Simulation summary

When D019 InTi3 is calculated with linear response in r²SCAN, the total EPC strength is 0.31. When C49 HfSi2 (Cmcm) is calculated with Ziman's formula (on r²SCAN's electron-phonon coupling, with PBEsol's spin-orbit correction), the relative temperature coefficient of the electron-phonon resistivity, d(ln ρ)/dT, at 300 K is 0.402 % per K. When CaN4Ta2 (Cmcm) is calculated with DD-r²SCANH with spin-orbit coupling, the computed VBM–CBM gap is 1.1 eV. When Tb4Zn3Al (Im-3m) is calculated with r²SCAN, from the optical spectrum, the free-carrier plasma energy is 3.85 eV. When lead metastannate (PbSnO3) (R-3) (temperature: 900, carriers: electrons, doping: 19) is calculated with phonons at Γ and the response to a field (r²SCAN+rVV10), the static dielectric constant used in AMSET is 10.6 and the effective polar-optical-phonon (POP) energy is 54 meV. When SrSn3Se4 (R3m) is calculated with HSEsol, the total magnetic moment per atom is 0.0 μ_B/atom. We ran DFT (r2SCAN) on Al22Mg7O40 (Cm) and found that its mass per unit volume is 3.61 g cm⁻³, its E_hull (compound itself excluded from the hull) is 41 meV atom⁻¹ and its cohesive energy (E_coh) is 6.19 eV per atom. We ran DFT (r2SCAN) on AgCaF4 (I4/mcm) and found that its computed VBM–CBM gap is 1.4 eV. When the (111) surface of double perovskite Cs2AgAsCl6 (Fm-3m) is calculated with r²SCAN+rVV10, the ionisation energy is 5.2 eV. When AsBeGeP (Cc) is calculated with HSE06 with spin-orbit coupling where it matters, at 300 K, the valence-band DOS effective mass md* from HSE06 is 0.39 m_e. We ran DFT (r2SCAN) on HgP (Pa-3) and found that its E_f is 0.1 eV per atom. When GeHf2N (P63/mmc) is calculated with DFT (r2SCAN), the mean atomic volume is 15 Å^3/atom.